Ti$_2$ZrHfAs$_2$ (100) (I4mm, #107), 3.7 Å film | PBEsol | workfunction: 3.8 eV
BaMgIn3, (100) film, about 7 Å thick | PBEsol | workfunction: 3.7 eV
Sc2PdCuAl4 (Amm2), (110) surface, 8.8 Å film | r²SCAN+rVV10 | workfunction: 4.4 eV
La$_2$SrP (11$\bar{2}$0) (R3m, #160), 4.1 Å film | r2SCAN | workfunction: 2.4 eV
MoW$_3$C$_4$ (11$\bar{2}$0) (P$\bar{6}$m2, #187), 5.8 Å film | r²SCAN+SOC | workfunction: 4.6 eV
Ir$_2$Sc$_3$Mg (110) (P4/mmm, #123), 4.4 Å film | PBEsol | workfunction: 3.6 eV
Zn$_2$Ti$_3$O (001) (P4$_1$32, #213), 8.4 Å film | WC | workfunction: 3.1 eV
Ni$_2$LiSi, thin (110)-oriented layer, about 10 Å thick, with Cd for the outermost Li | LDA | workfunction: 4.6 eV